{"formula": "low-density a-InGaZnO4 (ρ = 5.24 g/cm³)", "case": "O atom (neighbours Ga at 1.87 Å (which has 3 O), Ga at 2.01 Å (5 O), In at 2.02 Å (4 O); 3.29 Å from the defect) at an O vacancy (charge +1; the missing O was bonded to 1 Ga and 3 Zn; nearest metals Ga at 1.8 Å, Zn at 2.5 Å, Zn at 2.5 Å, Zn at 2.7 Å and Zn at 3.7 Å)", "xc": "r2SCAN", "remark": "a learned potential made the glass; this form is never the stable one in HSE06", "spin-up minus spin-down s-electron count in the atomic PAW sphere [electrons]": 0.006, "p component of the local spin magnetization in the PAW sphere [electrons]": 0.044}